Simulation summary

When RbMgH₃ (space group R-3m) is calculated with r2SCAN meta-GGA, the static εr is 7.6.
We ran r2SCAN meta-GGA on Y₂LuAlO₆ (space group R-3) and found that its static εr is 18.3.
We ran r2SCAN meta-GGA on Al₂PAsO₈ (space group Cmmm) (lattice fixed to that of Al₂PSbO₈) and found that its static εr is 14.6.
We ran SG4 on CsKBr₂ (space group R-3m) (under 3 GPa) and found that its static εr is 4.7.
We ran r2SCAN meta-GGA on ZnN6 (space group C2) (+1% uniaxial strain along [100]) and found that its static εr is 5.0.
We ran r2SCAN meta-GGA on Ba₄BiAs₃O₁₀ (space group P1) (lattice fixed to that of Ba₄BiSb₃O₁₀) and found that its static εr is 19.9.
When ilmenite CdSnO₃ (+1.2% (10-10) biaxial strain) is calculated with r2SCAN meta-GGA, the static εr is 12.0.
We ran r2SCAN meta-GGA on Pb₂Sb₂O₄BrCl (space group Amm2) (+1.6% strain along [001], no Poisson relaxation) and found that its static εr is 29.1.
We ran DFT (PBEsol) on Be₂CdHgS₄ (space group I-4) and found that its static εr is 11.2.
We ran r²SCAN+D4 on K₃Cu₂AgC₆ (space group C2/m) and found that its static εr is 5.9.
When Cd₂Be₂S₃Se (space group Amm2) is calculated with DFT (PBEsol), the static εr is 9.5.
We ran r2SCAN meta-GGA on Cs₂PbBr₄ (space group C2/m) (-1% (010) biaxial strain) and found that its static εr is 12.9.